First-principles data

* orthorhombic Sc6PtCu5 (Cmmm), (010)-oriented surface, 6.8 Å film: WC (remark: doubtful: it includes the strain energy of another functional's geometry) surface energy σ 1.66 J/m^2
* orthorhombic Zr2Co2Sn (Cmmm), (110)-oriented surface, 3.7 Å film: PBEsol surface energy σ 1.95 J/m^2
* monoclinic Zr8N2O (C2/m), (010)-oriented surface, 3.8 Å film: HSE06 (remark: doubtful: it includes the strain energy of another functional's geometry) surface energy σ 2.18 J/m^2
* tetragonal RhNi3Al4 (P4/mmm), (110)-oriented surface, 4.1 Å film: PET-OMat-S (machine-learned potential) surface energy σ 1.65 J/m^2
* LaSn (Cmcm), (001) surface, 6.6 Å film: TM (remark: doubtful: it includes the strain energy of another functional's geometry) surface energy σ 1.05 J/m^2
* tetragonal RuIr5 (P4/mmm), (110)-oriented surface, 7.6 Å film: PBEsol surface energy σ 3.41 J/m^2
* monoclinic Pb3SnSe2Te2 (Cm), (010)-oriented surface, 8.8 Å film: PBEsol surface energy σ 0.32 J/m^2
* tetragonal BaNbRhAs2 (I-4m2), (100)-oriented surface, 10.2 Å film: HSE06 (remark: doubtful: it includes the strain energy of another functional's geometry) surface energy σ 1.23 J/m^2
* LiUO3 (R3c), (11-20) surface, 8.1 Å film: r2SCAN (remark: doubtful: it includes the strain energy of another functional's geometry) surface energy σ 1.13 J/m^2
* Ti2GeN (R-3m), (11-20) surface, 6.0 Å film: PBEsol surface energy σ 2.04 J/m^2
* orthorhombic TiRh5 (Cmmm), (100)-oriented surface, 7.6 Å film: LDA (remark: doubtful: it includes the strain energy of another functional's geometry) surface energy σ 3.14 J/m^2
* hexagonal Y2Zn6Ge3 (P-62m), (10-10)-oriented surface, 19.4 Å film: SG4 (remark: doubtful: it includes the strain energy of another functional's geometry) surface energy σ 1.21 J/m^2
* trigonal RuRhCoAl3 (P3m1), (11-20)-oriented surface, 4.1 Å film: r2SCAN surface energy σ 2.36 J/m^2
* orthorhombic MgNiSi (Pnma), (010)-oriented surface, 4.0 Å film: r2SCAN+rVV10 surface energy σ 1.56 J/m^2
* orthorhombic Li5NBr2 (Immm), (010)-oriented surface, 6.0 Å film: optB88-vdW (remark: doubtful: it includes the strain energy of another functional's geometry) surface energy σ 0.48 J/m^2
* Be2HgZn3S6 (C2), (100) surface, 5.6 Å film: PET-MAD-S 1.6+D3(BJ) (machine-learned potential) surface energy σ 0.75 J/m^2
* tetragonal TiVAs (P4/nmm), (100)-oriented surface, 10.6 Å film: r2SCAN+D3(BJ)+SOC surface energy σ 2.57 J/m^2
* monoclinic SrAgCrTe3 (P2_1/m), (010)-oriented surface, 8.4 Å film: r2SCAN+rVV10 surface energy σ 0.69 J/m^2
* monoclinic InCu3Au4Sn4 (C2/m), (100)-oriented surface, 19.9 Å film: rev-vdW-DF2 (remark: doubtful: it includes the strain energy of another functional's geometry) surface energy σ 0.56 J/m^2
* orthorhombic Bi3InSe6 (Cmc2_1), (110)-oriented surface, 8.9 Å film: HSE06 surface energy σ 0.05 J/m^2
* tetragonal FePt4Pd (P4/mmm), (110)-oriented surface, 7.7 Å film: PBEsol surface energy σ 2.27 J/m^2
* PdAuAg (C2), (100) surface, 9.2 Å film: HSE06 (remark: doubtful: it includes the strain energy of another functional's geometry) surface energy σ 0.98 J/m^2
* tetragonal Cs2CuAuCl6 (I4/mmm), (100)-oriented surface, 3.6 Å film: PBEsol surface energy σ 0.16 J/m^2
* tetragonal Ta4NbMo5 (P4/mmm), (110)-oriented surface, 9.0 Å film: HSEsol (remark: doubtful: it includes the strain energy of another functional's geometry) surface energy σ 3.14 J/m^2